First-principles data

PBEsol gives an As substitutional on Sn (As_Sn) in SnGaRu₂Sc₄ in R3̄m (site fraction 1/4) a density of states N(E) averaged over approximately EF ± 0.4 eV of 0.521 states/eV per atom.
r²SCAN predicts that Sc2Ta5VRu8 in I4/mmm has a density of states N(E) averaged over approximately EF ± 0.4 eV of 0.629 states/eV per atom, a spin polarization near the Fermi level of 29.98 %, a largest atomic spin magnetic moment of 1.857 μ_B and an alloy formation enthalpy from the P4/mmm parent compounds ScV₃Ru₄ and ScTa₃Ru₄ of -27.55 meV atom⁻¹.
r²SCAN gives InMgSrBa in F4̄3m a density of states N(E) averaged over approximately EF ± 0.4 eV of 0.746 states/eV per atom.
r²SCAN gives a Fe substitutional on Cu (Fe_Cu) in Cu₂Zr₂Si₂AsP in P4mm (site fraction 1/8) a density of states N(E) averaged over approximately EF ± 0.4 eV of 0.208 states/eV per atom, a spin polarization near the Fermi level of -19.11 %, a net magnetic moment of the simulation cell (spin only) of 2.537 μ_B and a largest atomic spin magnetic moment of 2.285 μ_B.
r²SCAN+SOC gives a neutral Nb vacancy (V_Nb) (site 1 of 2) in WNb₂TaSe₈ in Pmm2 (calculated in a cell of 48 atoms) a density of states N(E) averaged over approximately EF ± 0.4 eV of 0.437 states/eV per atom.
r²SCAN gives TaNi2AlGe2 in I4mm a density of states N(E) averaged over approximately EF ± 0.4 eV of 0.377 states/eV per atom.
r²SCAN+SOC gives Sc2AuAl3 in R-3m a density of states N(E) averaged over approximately EF ± 0.4 eV of 0.659 states/eV per atom.
r²SCAN predicts that LaO₂ in P1̄ has a density of states N(E) averaged over approximately EF ± 0.4 eV of 0.744 states/eV per atom.
PBEsol predicts that the neutral He interstitial (Heᵢ) in TaTi₅N₆ in C2/m (calculated in a cell of 36 atoms) has a density of states N(E) averaged over approximately EF ± 0.4 eV of 0.410 states/eV per atom.
rev-vdW-DF2 predicts that a neutral Zr vacancy (site 2 of 2) in Zr2Ti3NbN6 in Pm (24-atom cell) has a density of states N(E) averaged over approximately EF ± 0.4 eV of 0.373 states/eV per atom.
r²SCAN-L predicts that D022 InPd₃ has a density of states N(E) averaged over approximately EF ± 0.4 eV of 0.522 states/eV per atom.
HISS gives TiWNb₂C₄ in R3m a density of states N(E) averaged over approximately EF ± 0.4 eV of 0.274 states/eV per atom.